- non-crystalline InGaZnO4, In atom (bonded to 6 O; 3.09 Å from the defect) at an O vacancy holding one H (charge -1; as H on metal; the missing O was bonded to 3 In and 1 Zn; nearest metals Zn at 1.6 Å, In at 1.9 Å, In at 2.4 Å, In at 2.4 Å and Ga at 3.5 Å): LAK on r2SCAN geometries (remark: such values missed their lab check, which had only other elements; a learned potential made the glass; metals trap two of the electrons, and in HSE06 such forms are almost never as stable as charge +1) quadrupole coupling constant C_Q of ¹¹⁵In 276 MHz